Within HSE06 on r2SCAN geometries, an In atom (neighbours O at 2.12, 2.12, 2.50, 2.58 and 2.65 Å; H at 2.02 Å; nearest metal Ga at 3.03 Å; 1.86 Å from the defect) with the most spin in its sphere at an O vacancy holding one H (charge 0; as H on metal; the missing O was bonded to 1 In, 1 Ga and 1 Zn; nearest metals In at 1.9 Å, Ga at 1.9 Å, Zn at 2.3 Å, Ga at 3.5 Å and Ga at 3.7 Å) in amorphous mixed oxide of indium, gallium and zinc in the atomic proportions 1:4:1 (remark: not checked against measurements; a learned potential made the glass; it may ionize in a larger cell; this method's Ga and In couplings were 30 to 70% too small in two measured radicals; the isotropic part lacks core polarization; this form is never the stable one in HSE06) is found to have an isotropic part of the ¹¹⁵In hyperfine tensor of 6445 MHz, a ¹¹⁵In HFCC (smallest-magnitude principal component) of 6405 MHz, a second-strongest principal hyperfine coupling to the indium-115 nucleus of 6409 MHz and an A_max(¹¹⁵In) (hyperfine principal value of largest magnitude) of 6522 MHz. The etch step (*N)2SiF2 + HCl(g) → (*N)SiClF2 + *NH (HCl breaking the Si-N back bond; once the site has reacted with 1 HF) on a-Si₃N₄ (NH₂ areal density = 4.3 nm⁻², NH areal density = 4.3 nm⁻²) (at the Si that starts bonded to F at 1.59, F at 1.60, N at 1.71 and N at 1.73 Å, whose 1.71 Å bond breaks, 1.16 nm² cell) was studied in HSE06-D3(BJ)//r2SCAN+rVV10 (remark: one patch of a glass that a learned potential made; one site of one small amorphous model; the saddle covers only a later part of the step; the saddle may be that of another motion; the surface is metastable, as it has a lower form), where its computed gap between the highest occupied and lowest unoccupied levels of the thin slab at the TS, including surface states equals 4.84 eV. Within r²SCAN, vacancy-mediated migration of niobium in PtAl₂ [Fm3̄m] (on Al's site, paired with a vacancy of Al) (remark: this method missed its lab check) is found to have an activation energy for diffusion with a frozen-in vacancy concentration of 1.11 eV. Within PBEsol ΔSCF on r2SCAN geometries, the sulfur-lutetium pair (S_O–Lu_Hf) in monoclinic HfO₂ [P2₁/c] (charge +1, on the O site with 3 Hf at 2.04 to 2.14 Å, atom: S with 1 O at 1.72 Å, 3 Hf at 2.51 to 2.67 Å and 1 Lu at 2.69 Å, part of the defect) (remark: such values missed their lab check, which had only other elements) is found to have a ΔEB(S 2p) relative to S_O (q = 0) of 2.70 eV. A Sb atom (in C4H10O2Sb; bonded to 2 O, and to O of the surface) of the adsorbed product of the step O-H* + Sb(OEt)3 → O-Sb(OEt)2* + EtOH on hydroxylated α-Al2O3(0001), with 15.3 bridging OH per nm² (coverage 0.73 per nm²) was studied in r2SCAN on r2SCAN+rVV10 geometries (remark: the product may have lower forms), where its ground-state partial charge on Sb from Bader analysis equals 1.93 e. An H atom (of a hydroxyl; nearest O at 0.984 and 1.83 Å; its O has Ga at 1.89 Å (which has 5 O), Ga at 1.94 Å (4 O)) at an O vacancy holding two H (charge +2; as one H on metal and a hydroxyl; the missing O was bonded to 3 Ga; nearest metals Ga at 2.0 Å, Ga at 2.1 Å, Ga at 2.3 Å, Ga at 2.8 Å and Ga at 3.1 Å) in amorphous oxide of In and Ga in the atomic ratio 1:2 was studied in HSE06 on r2SCAN geometries (remark: such values missed their lab check, which had only other elements; a learned potential made the glass), where its ²H QCC (C_Q) equals 0.236 MHz and its quadrupole asymmetry parameter η equals 0.10. a single titanium adatom at a close-packed step of Au(100) was studied in transition-state theory on RPBE with r2SCAN+rVV10's prefactor (remark: the same calculation in r2SCAN+rVV10 missed its lab check on barriers; a lower site may have been missed; the adatom is metastable, as it's lower once it enters or rearranges the surface), where its rate constant k(25 °C) per path for hops along the step's lower edge equals 7.3e+07 s⁻¹, its rate constant k(100 °C) per path for hops along the step's lower edge equals 6.6e+08 s⁻¹, its rate constant k(250 °C) per path for hops along the step's lower edge equals 8.2e+09 s⁻¹ and its rate constant k(400 °C) per path for hops along the step's lower edge equals 3.3e+10 s⁻¹. wurtzite-type ZnS with cadmium substituted on 50% of the cation sites (stress-free, one quasi-random Zn24Cd24S48 cell) was studied in HSE06 (remark: not checked against measurements), where its a-axis lattice constant equals 4.000 angstrom and its lattice constant c equals 6.521 angstrom. Within r²SCAN, the manganese-lithium pair (Mn_Ga–Li_Ga) in GaN (charge 0, Cs symmetry, local vibrational mode: the 7th highest of 7, in a phonon gap) (remark: its lab check passed, but had no case like this) is found to have an ω_harm of 382 cm⁻¹ and a harmonic wavenumber ν̃ of the ⁶Li-labeled defect (⁶Li replacing ⁷Li) of 408 cm⁻¹. Within r2SCAN+rVV10, a substrate-free film of 6 cation layers cut parallel to (101̄0) from a wurtzite-type GaN crystal (P63mc) (2×1 cell, bare, doped with 1 In for Ga per 33 Å² cell, dopants in the outermost cation layer) (remark: not checked against measurements) is found to have a solution energy (taking up wurtzite InN and giving off wurtzite GaN) of 0.099 eV per In and a doping-induced shift of the dopant-side vacuum level relative to the far-side vacuum level of -0.51 eV. A Ga atom (bonded to 5 O; 3.94 Å from the defect) at an O vacancy with one H 2.2 Å away (charge -1; as H on metal; the missing O was bonded to 2 In and 1 Ga; the metals nearest to the vacant site are In at 1.4 Å, In at 1.9 Å, Ga at 2.9 Å, Zn at 3.0 Å and Ga at 3.1 Å) in amorphous InGaZnO4 of low density (5.53 g/cm³) was studied in HSE06 on r2SCAN geometries (remark: such values missed their lab check; a learned potential made the glass; it may ionize in a larger cell; metals trap two of the electrons, and in HSE06 such forms are almost never as stable as charge +1; the sign means little, as η is near 1), where its ⁷¹Ga NMR quadrupolar coupling parameter C_Q equals -21.8 MHz. Within r2SCAN-D4 on a saddle from the learned potential OrbMol-v2, the gas-phase ligand exchange Ir(Me-amd)(CO)2 + Al(CH3)3 → Ir(CH3)(CO)2 + Al(Me-amd)(CH3)2 (Me-amd: N,N'-dimethylacetamidinate) (remark: not checked against measurements; DFT didn't confirm this saddle) is found to have a zero-point-exclusive TS energy relative to the reactants at infinite separation (S = 0 path, elementary step 2 of 2) of -141.4 kJ/mol. An ordered monolayer of the carboxylic acid C13H26O2 (R-COOH → RCOO* + H*, R = dodecyl, H* on a surface anion) on bare (100)-oriented MgO surface (3.79 molecules per nm², 1 per cell) was studied in r2SCAN+rVV10 on rev-vdW-DF2 geometries (remark: not checked against measurements), where its monolayer formation energy per molecule from the uncoated substrate and the vapor (negative values favorable) equals -2.51 eV. A Ga atom (with a share of the trapped electrons; neighbours O at 1.82, 1.99, 2.01 and 2.09 Å; nearest metal Ga at 2.40 Å; 2.59 Å from the defect) at interstitial H (charge -1; as a hydroxyl; nearest metals Ga at 2.6 Å, In at 2.6 Å, In at 2.6 Å, Ga at 3.1 Å and In at 3.2 Å) in amorphous In-Ga oxide (In:Ga = 1:1) was studied in HSE06 ΔSCF on r2SCAN geometries (remark: not checked against measurements; a learned potential made the glass; it may ionize in a larger cell; metals trap two of the electrons, and in HSE06 such forms are almost never as stable as charge +1; includes a lasting rearrangement of the glass; without the cell's charged background, about 0.2 eV higher per unit of positive charge), where its ΔEB(Ga 2p) with respect to the pristine-film Ga average equals -0.92 eV. The reaction O-GaEt2* + H2O2 → O-GaEt(OEt)* + H2O (oxidant's insertion; following O-H* + GaEt3 → O-GaEt2* + C2H6; the grafted Ga is bonded to one O and one OH of the surface) on α-cristobalite SiO2(101) with 4.9 single silanols per nm² (1.63 nm² cell) was studied in r2SCAN+rVV10, where its change in outward dipole moment per cell from the pre-reaction to the post-reaction surface (any gaseous product removed) equals 0.13 e Å. Barium at the zirconium position (Ba_Zr) in monoclinic ZrO₂ (net spin 1 μB at charge +1 and 0 μB at charge 0) was studied in HISS (remark: the same atoms are lower as another defect; such barriers missed their lab check, and real ones can be far lower), where its classical electron capture barrier at charge +1 from the configuration coordinate diagram equals 2.07 eV and its Marcus barrier height for electron trapping at the defect with charge +1 equals 2.12 eV. Within r2SCAN on HSE06 geometries, tantalum at the gallium position (Ta_Ga) in beta-Ga₂O₃ (charge +1, spin 1/2, on the Ga site with 6 O at a mean 2.00 Å, about Cs symmetry, nucleus: Ga with 4 O at 1.82 to 1.89 Å, 3.49 Å from the atom with the most spin, mean of 2 alike) (remark: sensitive to the k-mesh; rough, as it's sensitive to the k-mesh; the isotropic part lacks core polarization; in a test radical the isotropic part was over 25% off the all-electron value) is found to have a Fermi contact term for ⁶⁹Ga of 4.26 MHz and a ⁶⁹Ga anisotropic hyperfine parameter b (A∥ = a + 2b) of 0.44 MHz. the acid hydrolysis of the Si-O bond in SiH₃-OH by aqueous H₃O⁺ (3 further explicit waters, etchant at 1 mol/L, associative path) was studied in LC-ωPBE-D3(BJ)/SMD//B3LYP-D4 (remark: this method missed its lab check; in ωB97M-V/SMD it lies below a neighboring minimum, so is no barrier from that side; probably too high, as the hydronium must stay beside the bond), where its ΔG at 25 °C from the separated reactants to the first transition state (Si–O bond formation with hydrogen transfer) equals 37.8 kJ/mol and its free-energy change from the separated reactants to the second transition state (Si–O bond scission accompanied by hydrogen transfer) at 25 °C equals 45.9 kJ/mol. An ordered monolayer of the alkyne C10H18 (R-C≡CH → RCC* + ½ H2, R = octyl) on clean Pt(111) was studied in optB88-vdW on rev-vdW-DF2 geometries (remark: this kind of calculation missed its lab check), where its surface density that minimises the energy per adsorbed molecule (3.75, 4.28 and 5 compared) equals 3.75 molecules/nm². Within r2SCAN on r2SCAN+rVV10 geometries, a surface Al atom (bonded to 9 Al, and to Ti of the adsorbate; 0.1 Å below the adsorbate-free surface's top heavy atom; one of 2 alike) beside the adsorbed product of the step TiCl4 → TiCl3* + Cl* on clean Al(111) (coverage 0.91 per nm²) (remark: the product may have lower forms) is found to have a ground-state partial charge on Al from Bader analysis of 0.07 e and a Bader charge on core-ionised Al, counting the hole's positive charge of -1.58 e. The antimony-nitrogen pair (Sb_Ge–N_Ge) in Ge (at the measured lattice, charge 0, atom: Ge with 1 N at 1.94 Å and 3 Ge at 2.44 to 2.53 Å, 1.9 Å from the defect) was studied in HSE06 ΔSCF on r2SCAN geometries (remark: such values missed their lab check; one k-point can split like atoms by about 0.3 eV), where its Ge 2p binding energy shift with respect to the pristine bulk equals 0.48 eV. Within r2SCAN+rVV10, a bilayer of GaSe-type In2SSe (Se-In-In-S from the bottom) on GaSe-type In2SSe (S-In-In-Se from the bottom) sliding from AbbA BccB to AbbA CaaC stacking (sites lettered from the bottom, anions in capitals) (remark: this method missed its lab check) is found to have a domain wall width w_shear (FK model) of 3.78 nm. 2H-WS2 (P63/mmc) with F on 1% of the S sites (3.7×10²⁰ cm⁻³) (bulk layered crystal, periodic array of neutral dopants, at the undoped r2SCAN+rVV10 lattice, site symmetry m, no spin-orbit coupling) was studied in TASK on r2SCAN+rVV10 geometries (remark: not checked against measurements; another form is close in energy, and other methods may prefer it), where its doping-induced valence band edge shift (aligned at the host cores) equals -0.005 eV, its valence-band-edge spectral weight after doping equals 99 %, its fraction of the valence band edge state on fluorine equals 0.1 %, its minority-spin VBM minus majority-spin VBM equals 0.011 eV, its CBM shift upon doping, with host-core alignment equals -0.021 eV and its fraction of spectral weight preserved at the conduction band edge equals 63 %. the gas-phase reaction Hf(MeCp)2(CH3)2 + Si(NH2)4 → Hf(MeCp)(CH3)2(NH2) + Si(NH2)3(cyclo[C(CH3)CHCHCHCH]) (second reactant: a molecular model of an amino group; surface modeled: silicon nitride) was studied in PW6B95-D3(BJ)//ωB97X-D3(BJ) (remark: not checked against measurements; another of the model's groups binds in the highest saddle, which may lie too low), where its enthalpy of activation at 298 K (singlet pathway, from separated reactants) equals 166.9 kJ/mol.